DFT results

Crystal; System; Theory; Remark; Result; expt.
surface reaction Al(CH3)2BrCl(ads) + TiBr3(ads) → Ti(CH3)Br3(ads) + Al(CH3)BrCl(ads) on Al-terminated Al3Ti(110); -; r2SCAN+rVV10//rev-vdW-DF2; "the same calculation in rev-vdW-DF2 missed its lab check; may include the slab's own magnetism; the program warned about an electronic state; the saddle is only one stage's, and another may be higher; DFT didn't follow the whole path"; activation barrier from the separately adsorbed reactants 1.01 eV; -
thermal ALD of NbSi2 on Si-terminated NbSi2(10-12) from NbCp(CO)4, then SiH3Cl; doses: 10 Pa for 2 s then 100 Pa for 10 s, with 5 s purges; a mean-field microkinetic model on rev-vdW-DF2 (worse than guessing on published processes); "this model missed its lab check; the model has no sink for the precursor's carbon, so any that stays limits growth; saturation is unsure, as dense layers rebuild the surface; no growth of NbSi2, with solid SiC favoured; that may be false, as this functional puts deposition too far uphill; not yet steady"; "net Nb growth per cycle (100 °C) 0.00 atoms/nm²; net Si growth per cycle (100 °C) 0.00 atoms/nm²"; -
the reaction BH2* → BH* + H* on Ir(211); -; RPBE//rev-vdW-DF2; not checked against measurements; reaction energy (each species adsorbed separately) -0.82 eV; -
Gd,Ti-codoped polar orthorhombic (Pca2_1) HfO2 with Gd on 6.25% and Ti on 3.12% of the cation sites and compensating vacancies on 1.56% of the O sites; stress-free, one quasi-random Hf29Gd2TiO63 cell, uniform polarization reversal with oxygen crossing the cation planes, through Pbcm; DFT (LDA); not checked against measurements; "switching barrier 151.4 meV per formula unit; energy of the reversed state relative to the start, with the dopants left in place 7.2 meV per formula unit; spontaneous polarization (half the charge switched along c) 67.7 μC/cm²"; -
aqueous cleavage of the Si-Si bond of SiH2(OH)-SiH2PH2 (a cluster model of phosphorus-doped silicon) by HF; 3 further explicit waters, etchant at 1 mol/L, associative path; ωB97M-V/SMD//B3LYP-D4; this method missed its lab check; "Gibbs energy of the reactant complex relative to the separated reactants (25 °C) 26.1 kJ/mol; Gibbs energy of the first transition state relative to the separated reactants (Si-F forms and H transfer, 25 °C) 62.5 kJ/mol; Gibbs energy of the intermediate relative to the separated reactants (adduct, 25 °C) 54.5 kJ/mol; Gibbs energy of the second transition state relative to the separated reactants (Si-Si breaks and 2 H transfers, 25 °C) 83.1 kJ/mol; Gibbs energy of the product complex relative to the separated reactants (25 °C) -96.2 kJ/mol"; -
gaseous PtCl(CO)⁺; singlet, cation of: carbonylchloroplatinum; PBE0-D3(BJ)//ωB97X-D3(BJ); -; electronic energy of the triplet relative to the singlet 0.43 eV; -
bare C54-TiSi2(001); S atom (bonded to H and C, and to Ti of the surface) of intact adsorbed BuSH, coverage 0.64 per nm²; r2SCAN on r2SCAN+rVV10 geometries; "the thin slab distorts; the surface is metastable, as it has a lower form"; "Bader charge of S (ground state) -0.08 e; Bader charge of S (with the core hole, counting its charge) -0.20 e; adsorbate's gain of Bader electrons with the core hole (which overstates the charge transfer) 0.68"; -
gaseous LiBr; name: lithium bromide; ωB97M-V//ωB97X-D3(BJ); not checked against measurements; "vertical ionization energy 9.19 eV; adiabatic ionization energy 8.94 eV; vertical electron affinity 0.45 eV; adiabatic electron affinity 0.50 eV; anion vertical detachment energy 0.53 eV"; -
product complex of the gas-phase protolysis Rh(C2H4)2Cp + HI → Rh(C2H4)2I + CpH; singlet; ωB97X-D3(BJ); -; "Rh-C distance (bond that the reaction breaks) 2.14 Å; Rh-C Mayer bond order (bond that the reaction breaks) 2.40; H-I distance (bond that the reaction breaks) 2.77 Å; H-I Mayer bond order (bond that the reaction breaks) 0.00; Rh-I distance (bond that the reaction forms) 2.71 Å; Rh-I Mayer bond order (bond that the reaction forms) 0.79"; -
amorphous Ga2O3; "O atom (of a hydroxyl; neighbours Ga at 1.83 Å (which has 4 O), Ga at 1.93 Å (5 O); H at 1.019 Å; 1.02 Å from the defect) at interstitial H (charge -1; as a hydroxyl; nearest metals Ga at 2.2 Å, Ga at 2.7 Å, Ga at 3.0 Å, Ga at 3.2 Å and Ga at 3.3 Å)"; r2SCAN ΔSCF; "a learned potential made the glass; metals trap two of the electrons, and in HSE06 such forms are almost never as stable as charge +1; includes a lasting rearrangement of the glass; without the cell's charged background, about 0.2 eV higher per unit of positive charge"; core-level O 1s binding-energy shift (relative to its element's mean in the defect-free film) 0.78 eV; -
Si; Cu interstitial (Cu_i), in its lowest form at each charge; DFT-r2SCAN; -; "transition level above valence band (+1/0) 0.66 eV; pressure coefficient of the transition level's height above the valence band (+1/0) -9 meV/GPa; pressure coefficient of the transition level's depth below the conduction band (+1/0) -9 meV/GPa"; Si (Fd-3m): defect level below the conduction band = 0.15 eV (for Cu, donor, interstitial Cu)
Si dangling bond back-bonded to three C atoms near the SiO2/4H-SiC(11-20) interface; 0.8 Å into the 4H-SiC from interface 2, total charge +1, reaction: Si-H → bare Si + H in a nearby bond; DFT-HSE06; "one path at one site in one model; this method missed its lab check"; reverse barrier 0.35 eV; -
V_Ga near the a-Al2O3/a-InGaZnO4 interface; 0.4 Å into the amorphous InGaZnO4 from interface 1; TASK; "one site in one model; the glass itself may hold the carrier; includes a wider rearrangement of the stack; the same calculation in HSE06 missed its lab check"; transition level above valence band of amorphous InGaZnO4 (-1/-3) 0.64 eV; -
a single Pt adatom on monolayer MoS2; -; rev-vdW-DF2; the same calculation in r2SCAN+rVV10 missed its lab check on metal adatoms; adsorption energy from the free atom (negative if bound) -3.079 eV; -
GaAs; Zr–vacancy defect pair (Zr_Ga–V_Ga), in the lowest form on its migration path; DFT-HSE06; "a rival form or path lies close; the same calculation in r2SCAN missed its lab check"; "relaxation volume (charge -2, Fermi level at the valence band top) -9.9 Å³; relaxation volume (charge -2, Fermi level at the conduction band bottom) -47.4 Å³"; -
Cl-substituted a-HfO2 (initially bare, 0.8 O nm⁻² replaced, 2 Cl for each); reaction O(surface) + Cl2(g) → 2 Cl(surface) + 1/2 O2(g), 1.20 nm² cell; RPBE//r2SCAN+rVV10; "not checked against measurements; one patch of a glass that a learned potential made"; mean reaction energy (from zero up to this coverage) -1.29 eV; -